First-principles data

* Pb2CdS2Se (Imm2), +2.25% shear strain between [001] and [100]: GLLB-SC mh* (harmonic average over directions) 0.292 m_0
* B2 PdAl (Pm3̄m, no. 221): HSE06 average volume per atom 14.2 Å^3/atom
* Cd₂HgSe₂Te (P3m1, no. 156): PBEsol K0 48 GPa
* copper oxide (CuO) (P4₂/mmc, no. 131), shear strain of +3% between the [001] and [100] directions: r2SCAN DOS near EF (about ±0.2 eV) 0.539 states/eV per atom, Fermi velocity averaged over the Fermi surface 3.055 10⁵ m/s, total energy per atom referenced to zero strain 0.224 meV per atom, stress in shear 0.249 GPa
* H₂Zn₂O₃ (P3̄m1, no. 164): rev-vdW-DF2 E_form -1.27 eV/atom
* SnCl2F (I4/mmm), at 6 GPa: PBEsol calculated lowest direct bandgap 1.347 eV
* Sc-W compound Sc₂W (I4/mmm, no. 139): rMS-RPBEl DOS near EF (about ±0.2 eV) 1.498 states/eV per atom, Fermi velocity averaged over the Fermi surface 3.130 10⁵ m/s
* stannite Cu2ZnSiS4 (I-42m), -1.6% biaxial strain in the (110) plane: PET-OMat-S (machine-learned potential) total energy per atom referenced to zero strain 4.346 meV per atom, average of the two in-plane principal stresses (tension taken as positive) -2.411 GPa